DFT results

- La$_2$Cr$_2$O$_3$S$_2$ [I4/mmm]: r²SCAN crystal density 5.55 g cm⁻³, formation energy with respect to competing phases 70 meV/atom, atomization energy per atom 5.77 eV atom⁻¹, total DOS at the Fermi energy 0.05 per eV per atom